Computed values

Compound  Symmetry  measured  Theory  Result
Mn12Lu2P7  P-6  -  r2SCAN meta-GGA  largest sphere-integrated spin magnetisation 3.68 μ_B
Cu2VO7As  Cm  -  r2SCAN+U  largest sphere-integrated spin magnetisation 0.73 μ_B; E(best non-AM order) − E(best AM order) -0.8 meV per magnetic atom
L12 Pd3V  -  -  r2SCAN meta-GGA  largest sphere-integrated spin magnetisation 1.95 μ_B
FeBiBa2O5  Cmc2_1  -  r2SCAN+U  largest sphere-integrated spin magnetisation 3.67 μ_B; E(best non-AM order) − E(best AM order) -85 meV per magnetic atom
AlMn2Sr3O9  P-3m1  -  r2SCAN+U  largest sphere-integrated spin magnetisation 2.50 μ_B
Ru2O3F3  R-3  -  r2SCAN meta-GGA  largest sphere-integrated spin magnetisation 1.00 μ_B
GaFeTeO6  P-31c  -  r2SCAN+U  largest sphere-integrated spin magnetisation 4.10 μ_B; average spin splitting in the highest 1 eV of occupied states 0.020 eV; average spin splitting in the lowest 1 eV of unoccupied states 0.008 eV; E(best non-AM order) − E(best AM order) 7.8 meV per magnetic atom
TaCrO4  Pbcn  -  r2SCAN+U  largest sphere-integrated spin magnetisation 2.46 μ_B; E(best non-AM order) − E(best AM order) -5.6 meV per magnetic atom
GdPtGe2  Immm  -  r2SCAN meta-GGA  largest sphere-integrated spin magnetisation 7.11 μ_B
Sn2Mn  I4/mcm  Sn2Mn (tetragonal, I4/mcm): ordered moment = 2.33 μB (for Mn, 4.2 K)  r2SCAN meta-GGA  largest sphere-integrated spin magnetisation 3.90 μ_B; average spin splitting in the highest 1 eV of occupied states 0.069 eV; average spin splitting in the lowest 1 eV of unoccupied states 0.062 eV; maximum current spin polarization 0.0 %; E(best non-AM order) − E(best AM order) 19 meV per magnetic atom
AlNiBi2O6  R3  -  r2SCAN+U  largest sphere-integrated spin magnetisation 1.70 μ_B
V5Ge3C  P63/mcm  -  r2SCAN meta-GGA  largest sphere-integrated spin magnetisation 0.87 μ_B; average spin splitting in the highest 1 eV of occupied states 0.038 eV; average spin splitting in the lowest 1 eV of unoccupied states 0.035 eV
AlGa2MnS6  C2/c  -  r2SCAN meta-GGA  largest sphere-integrated spin magnetisation 3.67 μ_B
FeS2O6  P-1  -  r2SCAN+U  largest sphere-integrated spin magnetisation 3.47 μ_B
IrCo2Sc4  R-3m  -  r2SCAN meta-GGA  largest sphere-integrated spin magnetisation 1.03 μ_B
CuGdO2  R-3m  -  r2SCAN meta-GGA  largest sphere-integrated spin magnetisation 6.86 μ_B
MgNi4O8  R-3m  -  r2SCAN+U  largest sphere-integrated spin magnetisation 1.71 μ_B
AlRhFeTa  F-43m  -  r2SCAN meta-GGA  largest sphere-integrated spin magnetisation 1.81 μ_B
Fe2Na4K2O5  P4_2/mnm  -  r2SCAN+U  largest sphere-integrated spin magnetisation 3.18 μ_B; E(best non-AM order) − E(best AM order) -84 meV per magnetic atom
MnAgS2  C2/m  -  r2SCAN meta-GGA  largest sphere-integrated spin magnetisation 3.64 μ_B
RuInO4  P2/c  -  r2SCAN meta-GGA  largest sphere-integrated spin magnetisation 1.40 μ_B
TiCuTeO6  C2/c  -  r2SCAN+U  largest sphere-integrated spin magnetisation 0.76 μ_B; E(best non-AM order) − E(best AM order) -0.2 meV per magnetic atom
V4O7F5  P1  -  r2SCAN+U  largest sphere-integrated spin magnetisation 0.70 μ_B
Ga5NiCo4  P4/mmm  -  r2SCAN meta-GGA  largest sphere-integrated spin magnetisation 0.88 μ_B